Computed values

PdTeSe (P3m1), S substituting for Te, 1 in 9
functional: DFT (PBE)
mean density of states in a window of roughly ±0.4 eV centred on EF: 0.406 states/eV per atom

Ti₂VC₃(001) (Immm), 18.0 Å thick film
functional: DFT (r2SCAN)
E_vac − EF: 3.51 eV

SnSSe (I4₁md), Bi(Sn) defect, 1/8 substitution
functional: DFT (r2SCAN)
substitution energy E_sub: 1.07 eV

alpha-quartz silica(0001), 12.7 Å thick film
functional: DFT-LDA
ionization potential: 8.37 eV
experiment: SiO2 (amorphous): ionisation energy = 9.4 eV

YAg₂ (I4/mmm), La(Y) defect, 1/9 substitution
functional: DFT-LDA
lattice parameter along the a axis: 3.649 Å
cell length c: 9.049 Å
average distance from the impurity site to the 10 nearest atoms: 3.048 Å
volumetric strain based on volume per atom: 1.540 %

IrAl₃ (Pm3̄m)
functional: revTPSS
mean density of states in a window of roughly ±0.4 eV centred on EF: 0.284 states/eV per atom

PtNiGeSi (P2₁/m)
functional: PET-OMat-S (machine-learned potential)
mean atomic volume: 14.5 A^3/atom

Sb₄SSeTe₄ (C2/m), 2D sheet, 1L
functional: r2SCAN+D3(BJ)
electron affinity χ: 4.11 eV

MgZn₅O₆ (P3m1), neutral Va(O) defect (site 4 of 6), 36-atom simulation cell
functional: HSE06@PBE
calculated widest gap in the density of states around EF: 2.308 eV
calculated highest occupied to lowest unoccupied eigenvalue gap: 2.308 eV

rock-salt yttrium bismuthide(110), 6.6 Å thick film
functional: DFT (r2SCAN)
E_vac − EF: 3.86 eV

Cd₃ZnTeS₃ (R3m)
functional: Stillinger-Weber (force field)
polycrystalline transverse sound velocity: 2.590 km s⁻¹
Debye temperature ΘD from the average sound velocity: 290.9 K

CoNiSi4 (R-3m), neutral Si-on-Ni antisite, 24-atom cell
functional: DFT (PBEsol)
mean density of states in a window of roughly ±0.4 eV centred on EF: 0.265 states/eV per atom

ordered W₀.₂₅Mo₀.₇₅(010) (Immm), 4.4 Å thick film
functional: DFT (PBE)
remark: doubtful: it includes the strain energy of another functional's geometry
E_surf: 2.96 J/m2

In₃AlGa₂N₆(101̄0) (P31m), 5.1 Å thick film
functional: DFT (r2SCAN)
electron affinity χ: 4.54 eV

B1 lead selenide(110), 6.4 Å thick film
functional: DFT-LDA
E_surf: 0.66 J/m2

Ge₃SSeTe(112̄0) (P3m1), 7.9 Å thick film
functional: DFT-LDA
electron affinity χ: 4.22 eV

Mg₃ZnSi₄N₈ (P1)
functional: DFT (PBE)
ΔEf: -1.09 eV atom⁻¹

LiTiO₂ (I4₁/amd), Zr(Ti) defect, 1/8 substitution
functional: DFT (PBE)
lattice parameter along the a axis: 4.110 Å
cell length c: 8.570 Å
average distance from the impurity site to the 6 nearest atoms: 2.122 Å
volumetric strain based on volume per atom: 2.753 %

tetragonal diplatinum silicide(100), 5.9 Å thick film
functional: DFT (PBEsol)
E_vac − EF: 5.12 eV
experiment: Pt2Si (I4/mmm): work function = 5.6 eV

Ba2FeTaO6 (P4/mmm)
functional: DFT (PBEsol)
lattice parameter along the a axis: 3.990 Å
cell length c: 8.335 Å

Ba₂AgSb(110) (Fm3̄m), 8.7 Å thick film
functional: DFT (PBE)
ionization potential: 2.81 eV

ordered Sn₁.₅Ge₁.₅N₄ (P6̄), neutral Hᵢ defect, 28 atoms per supercell, pure elements as reference
functional: DFT (PBEsol)
remark: doubtful: it includes the strain energy of another functional's geometry
defect formation energy: 2.16 eV

WMoS₂Se₂ (P3m1), Br(S) defect (next to 3 Mo), 1/8 substitution
functional: PBE+D3(BJ)
remark: doubtful
net spin magnetic moment per cell: 0.117 μ_B
maximum local spin moment: 0.032 μ_B

palladium(110) (Fm3̄m), 12.3 Å thick film
functional: DFT (PBE)
mean density of states in a window of roughly ±0.2 eV centred on EF: 2.239 states/eV per atom